ErPdAsP [P4/nmm], (100) surface, 3.9 Å film
functional: DFT-PBEsol
magnetization M: 0.63 μB/atom

LaScRu2O6 [R3]
functional: OFR2
magnetization M: 0.20 μB/atom

NiGeO₃ [R3̄, #148], (112̄0) slab, 4.9 Å slab
functional: DFT-HSE06
magnetization M: 0.40 μB/atom

Ti₂VO₆ [Pnnm, #58]
functional: DFT-r2SCAN
magnetization M: 0.11 μB/atom

CoV [Pm-3m]
functional: optB88-vdW
magnetization M: 0.93 μB/atom

Mo₂CrRuN₄ [P3̄m1, #164], (101̄0) slab, 9.7 Å slab
functional: DFT-PBEsol
remark: doubtful
magnetization M: 0.03 μB/atom

Gd₂AgZn [P4/mmm, #123]
functional: DFT-r2SCAN
magnetization M: 3.75 μB/atom

Pt₄NiGa [Cmmm, #65]
functional: BLYP
magnetization M: 0.14 μB/atom

YMn₂PN [Cmcm, #63], (100) slab, 5.4 Å slab
functional: DFT-r2SCAN
magnetization M: 1.26 μB/atom

Mn₂CoCuZn₄ [Pmmm, #47]
functional: DFT-PBEsol
magnetization M: 0.83 μB/atom

Ta8Pd, (100) film, about 10 Å thick, with V for the outermost Ta
functional: DFT-HSE06
magnetization M: 0.77 μB/atom

PuRu [Pm3̄m, #221]
functional: DFT-r2SCAN
remark: doubtful
magnetization M: 2.13 μB/atom

BaFeO₆I [P312, #149], (112̄0) slab, 7.9 Å slab
functional: DFT-r2SCAN
remark: not the ground state
magnetization M: 0.41 μB/atom

Ti₂VSn₂S₁₀ [C2/m, #12], freestanding sheet, 2 ML
functional: rVV10
magnetization M: 0.07 μB/atom

TiMnCoGe [F4̄3m, #216], (110) slab, 8.1 Å slab
functional: rev-vdW-DF2
magnetization M: 0.33 μB/atom

VPd₂ [Immm, #71], (100) slab, 6.7 Å slab
functional: HLE17
magnetization M: 0.99 μB/atom

Fe2Pd8Al [C2/m], (100) surface, 6.6 Å film
functional: DFT-HSE06
magnetization M: 0.76 μB/atom

RhPd₃ [I4/mmm, #139], (100) slab, 5.8 Å slab
functional: DFT-HSE06
magnetization M: 0.70 μB/atom

Nb₂Mn₂Ru₂AlGa [P4̄m2, #115]
functional: DFT-PBEsol
magnetization M: 0.23 μB/atom

hexagonal UPt₃
functional: PBEsol+SOC
remark: doubtful
magnetization M: 0.22 μB/atom

CoFe₂Se₄ [C2/m, #12], (010) slab, 8.7 Å slab
functional: DFT-r2SCAN
remark: doubtful
magnetization M: 0.60 μB/atom

HfTiCrIr [I4/mmm]
functional: AM05
magnetization M: 0.05 μB/atom

V₈Au [I4/mmm, #139], (100) slab, 8.9 Å slab
functional: DFT-PBEsol
magnetization M: 0.33 μB/atom

MgMnP [P4/nmm, #129]
functional: DFT (LDA)
magnetization M: 0.70 μB/atom

vanadium oxydibromide [Immm, #71], freestanding sheet, 1 ML
functional: HSE06+D3(BJ)
magnetization M: 0.25 μB/atom

ZrTiVSe6 [Cm]
functional: r2SCAN+D3(BJ)
magnetization M: 0.14 μB/atom

Co₃PdNi₆ [P2₁/m, #11]
functional: HISS
magnetization M: 1.13 μB/atom

MnFe₇ [Cmmm, #65], (010) slab, 3.9 Å slab
functional: DFT-r2SCAN
magnetization M: 2.96 μB/atom

UAsTe [P4/nmm, #129], (100) slab, 8.1 Å slab
functional: DFT-PBEsol
magnetization M: 0.67 μB/atom

GdPdAl [P6̄2m, #189], (101̄0) slab, 12.4 Å slab
functional: DFT-PBEsol
magnetization M: 2.40 μB/atom

Ru2Ir2Co [Immm]
functional: DFT-PBEsol
magnetization M: 0.14 μB/atom

HfZr2Co3 [P-3m1]
functional: DFT-HSE06
remark: doubtful
magnetization M: 0.48 μB/atom